Calculated properties

Q: What does DFT (r2SCAN) give for the (331) surface plane of Be2Si in Fm-3m?
A: The surface energy σ is 0.9 J/m².

Task: estimate the r²SCAN+rVV10 result for the (100) surface plane of CdZnI4 in I4_1cd.
Answer: surface energy σ 0.2 J/m²

Q: What does DFT (r2SCAN) give for the (111) surface of Na2Pd5P3 in C2/c?
A: The surface energy σ is 0.6 J/m².

Q: What does DFT (r2SCAN) give for the (011) surface plane of Zr3W2N8 in Cmce (remark: may be polar)?
A: The surface energy σ is 1.8 J/m².

Task: estimate the r²SCAN+U result for the (100) surface plane of Cu2Ta4O11 in C2/c (remark: perhaps lowered by a distortion).
Answer: surface energy σ 1.2 J/m²

Q: What does r²SCAN+rVV10 give for the (111) surface plane of MnNbTe in F-43m (NM calculation) (remark: may be polar)?
A: The surface energy σ is 1.9 J/m².

Q: What does DFT (r2SCAN) give for the (102) surface of LaNi2P2 in I4/mmm (no spin)?
A: The surface energy σ is 1.0 J/m².

Q: What does DFT (r2SCAN) give for the (311) surface plane of HgGa2O4 in Fd-3m (remark: may be polar)?
A: The surface energy σ is 1.1 J/m².

Q: What does DFT (r2SCAN) give for the (21-30) surface plane of LaB3O6 in P6_3?
A: The surface energy σ is 0.5 J/m².

Task: estimate the r²SCAN+rVV10 result for the (211) surface of LiSb2 in Fm-3m.
Answer: surface energy σ 0.4 J/m²

Q: What does r²SCAN+rVV10 give for the (331) surface of CdGa6As4Se4 in F-43m?
A: The surface energy σ is 0.8 J/m².

Task: estimate the r²SCAN+rVV10 result for the (101) surface plane of LiBiTe2 in I4_1/amd.
Answer: surface energy σ 0.3 J/m²

Q: What does r²SCAN+rVV10 give for the (31-5) surface plane of Mg2Cd8Sb3As17 in C2 (remark: may be polar)?
A: The surface energy σ is 0.7 J/m².

Task: estimate the DFT (r2SCAN) result for the (110) surface plane of Os3Al2Ge2Si in P-4n2 (remark: may be polar).
Answer: surface energy σ 2.3 J/m²

Task: estimate the DFT (r2SCAN) result for the (221) surface of Au2S in Pn-3m.
Answer: surface energy σ 0.6 J/m²

Task: estimate the DFT-PBEsol result for the (211) surface plane of Ag3In8Ga in P422.
Answer: surface energy σ 0.6 J/m²

Task: estimate the r²SCAN+rVV10 result for the (0001) surface plane of ScBeSi in P6_3/mmc.
Answer: surface energy σ 2.2 J/m²

Q: What does DFT (r2SCAN) give for the (001) surface plane of Mg2Ti3O8 in P1?
A: The surface energy σ is 1.2 J/m².

Task: estimate the r²SCAN+rVV10 result for the (001) surface plane of NaLiCa4Sb2O2 in Pmm2.
Answer: surface energy σ 0.8 J/m²

Q: What does r²SCAN+rVV10 give for the (10-10) surface plane of SnSb2 in P-3m1?
A: The surface energy σ is 0.6 J/m².

Task: estimate the r²SCAN+rVV10 result for the (11-1) surface of BaSn7S8 in Cm.
Answer: surface energy σ 0.5 J/m²

Q: What does DFT (r2SCAN) give for the (101) surface plane of Ag5InSn in C2/c (remark: perhaps lowered by a distortion)?
A: The surface energy σ is 0.8 J/m².

Q: What does DFT (r2SCAN) give for the (131) surface plane of Sc3AsSe2 in C2/c?
A: The surface energy σ is 0.6 J/m².

Task: estimate the DFT (r2SCAN) result for the (101) surface plane of GeSi3 in I-42d.
Answer: surface energy σ 1.5 J/m²

Q: What does r²SCAN+rVV10 give for the (112) surface plane of CsKNaAlH2F4 in I-4m2?
A: The surface energy σ is 0.5 J/m².

Task: estimate the DFT (r2SCAN) result for the (20-23) surface plane of W2ReC3 in P6_3/mmc.
Answer: surface energy σ 3.7 J/m²

Q: What does DFT (r2SCAN) give for the (111) surface plane of Li2ZnAl2(CN2)5 in C222 (remark: perhaps lowered by a distortion)?
A: The surface energy σ is 0.8 J/m².

Task: estimate the r²SCAN+rVV10 result for the (112) surface of Li3InBi2 in I-42d (remark: may be polar).
Answer: surface energy σ 0.5 J/m²

Task: estimate the DFT (r2SCAN) result for the (101) surface plane of Sn4GeSbI in I-4m2.
Answer: surface energy σ 0.3 J/m²

Task: estimate the DFT (r2SCAN) result for the (311) surface plane of PdZn in Cmmm.
Answer: surface energy σ 1.4 J/m²

Q: What does DFT (r2SCAN) give for the (10-17) surface plane of AgScO2 in R-3m?
A: The surface energy σ is 0.6 J/m².

Q: What does DFT-PBEsol give for the (112) surface of NaCd4O4 in I4/m?
A: The surface energy σ is 0.6 J/m².